{"compound": "SrAs₂Se₂S₂", "space_group": "P1", "method": "optB88-vdW", "excess enthalpy over a mechanical mixture of P1 SrAs₂S₄ and P1 SrAs₂Se₄ [meV/atom]": -0.376}